Simulation summary

We ran PBE+D3(BJ) on ordered MoS0.5SeTe0.5 (Cm, #8) (uniaxially strained by -1.2% along [001]) and found that its calculated band-gap energy is 0.61 eV. We ran DFT-PBEsol on the chromium cobalt arsenide CrCoAs2 (Pmc21, #26) and found that its E_f is -0.28 eV/atom.